[HSE06] 4H-silicon carbide, Al–H defect pair (Al_Si–Hᵢ), 4H polytype, charge -1, spin 1/2, on the quasi-cubic site of Si, about Cs symmetry, nucleus: Si with 4 C at 1.88 to 1.89 Å, 3.98 Å from the atom with the most spin (remark: this charge is never the stable one; the isotropic part lacks core polarization): smallest-magnitude principal value of the ²⁹Si hyperfine tensor = -27.3 MHz, ²⁹Si principal hyperfine coupling constant (intermediate in magnitude) = -27.5 MHz, ²⁹Si principal hyperfine coupling constant of largest magnitude = -36.2 MHz
[HSE06] c-silicon, Al at an interstitial site (Alᵢ), charge +2, spin 1/2, about Td symmetry, nucleus: Si with 4 Si at 2.35 to 2.36 Å, 8.18 Å from the atom with the most spin, mean of 12 alike (remark: the isotropic part lacks core polarization): smallest-magnitude principal value of the ²⁹Si hyperfine tensor = -2.19 MHz, ²⁹Si principal hyperfine coupling constant (intermediate in magnitude) = -2.42 MHz, ²⁹Si principal hyperfine coupling constant of largest magnitude = -2.76 MHz